Computed values

When a neutral vacancy on the In sublattice (V_In) in rhombohedral InMg2N (No. 166) (supercell of 28 atoms) is calculated with SCAN, the density of states within about 0.4 eV of the Fermi level is 0.249 states/eV per atom.
We ran optPBE-vdW on trigonal Ag6SrBa2 (No. 162) and found that its density of states within about 0.4 eV of the Fermi level is 0.406 states/eV per atom.
We ran HSE06 on Ag substituting for In in LaInAl (P31m) (1 in 9) and found that its density of states within about 0.4 eV of the Fermi level is 0.473 states/eV per atom.
We ran N12 on Nb-site Sb (Sb_Nb) in cubic perovskite NbBaO3 (1-in-7 replacement) and found that its density of states within about 0.4 eV of the Fermi level is 0.230 states/eV per atom.
We ran r2SCAN+SOC on monoclinic Zn5Ag2Au5 (No. 12) and found that its density of states within about 0.4 eV of the Fermi level is 0.277 states/eV per atom.
We ran r2SCAN on a neutral Y vacancy in YFePd6 (P4/mmm) (32-atom cell) and found that its density of states within about 0.4 eV of the Fermi level is 0.732 states/eV per atom, its spin polarisation near the Fermi level is -26.50 %, its net spin moment of the cell is 18.61 μB and its largest spin moment on one atom is 3.647 μB.
We ran r2SCAN on As-site Al (Al_As) (site 2 of 3) in tetragonal CuCo3La2As4 (No. 115) (12.5% Al substitution) and found that its density of states within about 0.4 eV of the Fermi level is 0.488 states/eV per atom, its spin polarisation near the Fermi level is -7.43 %, its net spin moment of the cell is 2.724 μB and its largest spin moment on one atom is 1.676 μB.
We ran MS-PBEl on cubic NbTa3B4 (No. 221) and found that its density of states within about 0.4 eV of the Fermi level is 0.201 states/eV per atom and its energy of mixing from TaB and NbB in the Fm-3m structure is -1.380 meV/atom.